First-principles data

According to r2SCAN+U, Li4Cr2Si3O10 (#15) has an electrons per atom (filled shells, Cr 3d) of 4.4, a band centre from the valence band top (filled shells, Cr 3d) of -1.53 eV, an electrons per atom (filled shells, Si 3p) of 0.9, a band centre from the valence band top (filled shells, Si 3p) of -6.68 eV, an electrons per atom (filled shells, O 2p) of 5.2 and a band centre from the valence band top (filled shells, O 2p) of -5.09 eV. According to r²SCAN, LaAg3P2S8 (#15) has an electrons per atom (filled shells, Ag 4d) of 9.9, a band centre from the valence band top (filled shells, Ag 4d) of -3.04 eV, an electrons per atom (filled shells, La 5d) of 1.7, an electrons per atom (filled shells, La 4f) of 0.2, a band centre from the valence band top (filled shells, La 4f) of -1.73 eV and an electrons per atom (filled shells, P 3p) of 2.8.